Calculated properties

revPBE run on ordered Ba0.5Sr0.5HfO3 in P4/mmm, no. 123, at p = 5 GPa (remark: doubtful) finished: hole effective mass mh* harmonically averaged over directions = 1.255 m0
GGA-PBEsol run on W2MoO9 in Cmmm (remark: doubtful: the gap is so narrow that the bands may be inverted) finished: hole effective mass mh* harmonically averaged over directions = 1.839 m0
WC run on ordered In0.25Al0.75P0.5As0.5 in Pmm2, no. 25, +3% (010) biaxial strain finished: hole effective mass mh* harmonically averaged over directions = 0.212 m0
GGA-PBE run on LaNbO4 in Cmmm, on the lattice of YNbO4 finished: hole effective mass mh* harmonically averaged over directions = 1.186 m0
rev-vdW-DF2 run on Sc2B3N5 in Fmm2 finished: hole effective mass mh* harmonically averaged over directions = 1.328 m0
LDA run on Ge2Si in Imm2, no. 44, at p = 8 GPa finished: hole effective mass mh* harmonically averaged over directions = 0.159 m0
LDA run on ordered Hf0.75Zr0.25O2 in P-4m2, no. 115 (remark: doubtful) finished: hole effective mass mh* harmonically averaged over directions = 1.166 m0
GGA-PBE run on matlockite ClFPb, at p = 4 GPa finished: hole effective mass mh* harmonically averaged over directions = 0.836 m0
PBE+D3(BJ) run on WMoO4 in P-6m2 finished: hole effective mass mh* harmonically averaged over directions = 0.494 m0, G_VRH = 58.28 GPa, Hill-averaged Young's modulus = 147.8 GPa, elastic constant C11 = 502.2 GPa, elastic constant C12 = 172.9 GPa
PBE+U run on Ba3HfTi2O9 in P4mm finished: hole effective mass mh* harmonically averaged over directions = 1.412 m0
GGA-PBE run on ZrTi3O8 in Cm, +2.4% biaxial strain in the (100) plane, other dimensions held (remark: doubtful) finished: hole effective mass mh* harmonically averaged over directions = 7.362 m0
revPBE run on Ga3LuO6 in Cm, no. 8 (remark: doubtful) finished: hole effective mass mh* harmonically averaged over directions = 1.666 m0